DFT results

* trigonal MgCd5Se4Te2 [P31m]: PET-OMat-S+D3(BJ) (machine-learned potential) mean atomic volume 30.1 Å³/atom
* monoclinic AlWN3 [P21/m]: PBEsol mean atomic volume 12.8 Å³/atom
* rhombohedral KLi2Bi [R-3m]: r²SCAN0 mean atomic volume 29.1 Å³/atom
* tetragonal Nb3Pd2 [I4/mmm], biaxial ε∥ = +3%, (001) plane: r²SCAN mean atomic volume 17.1 Å³/atom
* tetragonal Zr3C2N [I4/mmm]: r²SCAN mean atomic volume 12.7 Å³/atom
* MgHg4SSeTe3 [Cm]: HISS mean atomic volume 30.8 Å³/atom
* trigonal Cs2Y2S3Te [P3m1]: r²SCAN mean atomic volume 31.4 Å³/atom
* orthorhombic TaVPt6 [Cmmm], biaxial ε∥ = +0.8%, (001) plane: HSE12s mean atomic volume 15.3 Å³/atom